Within PBEsol, a neutral N vacancy (next to 1 In and 5 Sc) in Sc2InN3 in P21/m (24-atom cell) is found to have a mean radial displacement of the defect's first coordination shell (positive outward) of 0.040 Å and a maximum host-atom displacement Δr_max of 0.273 Å.
Within MACE-MPA-0 (machine-learned potential), a neutral O vacancy in La2O3 in P6/mmm (30-atom cell, O-rich) is found to have an E_form of 4.3 eV.
Within r2SCAN+rVV10, a sheet of PbO is found to have an ionization potential (IP) of 4.9 eV.
Within PBE, a thin film exposing the (11-20) face of gallium phosphide (about 8 Å thick, with N for the outermost P) is found to have an average distance from each atom to its closest neighbor of 2.041 Å, a thickness d from the bottommost to the topmost atom of 4.681 Å and a nearest-neighbour distance from a substitution site to the rest of the slab of 1.917 Å.
Within PET-OMAD-S (machine-learned potential), WGeSi in C2/m, #12 (remark: without LO-TO splitting) is found to have a maximum zone-center phonon frequency (no LO-TO splitting) of 381 1/cm.
In experiments on bulk Y2O3 (Ia-3), the band gap is 5.6 eV (approximate). The (0001) surface of A-type Y2O3 in P-3m1 (11.6 Å film) was studied in PBEsol, where its computed electronic band gap equals 4.2 eV.
Within PBE+D3(BJ), a sheet of CeTe3 in Cmcm (2 layers) is found to have a maximum site-projected spin moment of 0.664 Bohr magnetons.
Experiment gives GaAs0.5P0.5 (alloy, F-43m) a smallest direct gap of 2.04 eV (polycrystal, 1e+17 carriers per cm³, 300 K, electroreflectance). Within HSE06@PBE, ordered GaAs0.5P0.5 in Cm, #8 is found to have a computed direct gap E_g,dir of 1.757 eV.
W substituting for Mo in ZrMoS4 in P-6m2 (1 in 4) was studied in PBEsol, where its D(E) averaged from about 0.4 eV below to about 0.4 eV above E_F equals 0.189 states/eV per atom.
V substituting for Nb in NbMoS4 in P-6m2 (1 in 4) was studied in PET-OMat-S (machine-learned potential) (remark: doubtful: it includes the strain energy of another functional's geometry), where its substitutional energy equals 0.4 eV.
Within SCAN, a nanosheet of WMoS2Te2 in Cm, #8 (1 layer) is found to have an electron affinity of 3.8 eV.
Germanium replacing aluminum (GeAl) (next to 6 Al, 2 Cu, 2 Mo and 2 Ta) in TaMoCuAl5 in P4/mmm, #123 (1 in 20) was studied in PBEsol, where its D(E) averaged from about 0.4 eV below to about 0.4 eV above E_F equals 0.310 states/eV per atom.
In experiments on Mg0.5Zn0.5O (alloy), the band gap is 4.5 eV (film). Within HSE06@PBE, ordered Mg0.5Zn0.5O in C2/m, #12 is found to have a computed widest band gap in the vicinity of the Fermi level of 3.788 eV and a computed energy separation between the highest filled and lowest empty states of 3.788 eV.
ordered Sc0.8In0.2N in C2/m, #12 was studied in LDA, where its CBM effective mass equals 0.41 m0.
ordered Ge0.25Si0.75O2 in P2/m, #10 was studied in PBEsol, where its a equals 4.248 Å, its lattice parameter b equals 2.730 Å, its c-axis length equals 8.520 Å, its mass per unit volume equals 4.788 g/cm³, its average distance from each atom to its closest neighbor equals 1.790 Å and its interaxial angle β in the conventional cell equals 90.26 °.
Within LDA, Ti2N2ClBr in Pmm2 (remark: doubtful: it includes the strain energy of another functional's geometry) is found to have a formation energy of -1.8 eV per atom.
Lithium replacing magnesium (LiMg) in MgMnN2 in I-42d, #122 (25% Li) was studied in r2SCAN (remark: doubtful), where its D(E) averaged from about 0.4 eV below to about 0.4 eV above E_F equals 0.544 states/eV per atom.
Antimony replacing germanium (SbGe) in ilmenite-type zinc metagermanate (1 in 8) was studied in PBE, where its a equals 5.103 Å, its c-axis length equals 14.18 Å, its average nearest-neighbor distance at the 6-coordinate dopant site equals 2.045 Å and its relative change in volume per atom equals 3.308 %.
Phosphorus replacing selenium (PSe) (next to 3 W) in ordered W0.5Mo0.5Se2 in P-6m2, #187 (1 in 16) was studied in PBE+D3(BJ), where its a equals 3.280 Å, its c-axis length equals 12.53 Å, its average nearest-neighbor distance at the 3-coordinate dopant site equals 2.413 Å and its relative change in volume per atom equals -1.407 %.
Within PET-OMAD-S (machine-learned potential), Ti3NbN4 in Cmmm, #65 is found to have a formation energy of -1.8 eV per atom.
Within BLYP, ordered Hf0.75Ti0.25C in Cmmm, #65 is found to have a D(E) averaged from about 0.4 eV below to about 0.4 eV above E_F of 0.150 states/eV per atom.
Within r2SCAN, the (100) surface plane of D023 zirconium trialuminide in I4/mmm, #139 (6.0 Å film) is found to have a D(E) averaged from about 0.2 eV below to about 0.2 eV above E_F of 0.644 states/eV per atom.
A neutral arsenic-on-indium antisite (AsIn) (site 5 of 5) in In5GaPAs5 in P3m1, #156 (36-atom cell, from the pure elements) was studied in LDA (remark: doubtful: it includes the strain energy of another functional's geometry), where its E_form equals 1.7 eV.
Within LDA, the (110) surface of PtNiSi2 in P4mm (4.6 Å film) is found to have a work function of 5.2 eV.